{"compound": "RhGe15Te8Se8", "space_group": "P1", "method": "DFT-r2SCAN", "B_0 [GPa]": 30}
{"compound": "Mg2CuZn", "space_group": "Fm-3m", "method": "DFT-r2SCAN", "B_0 [GPa]": 68}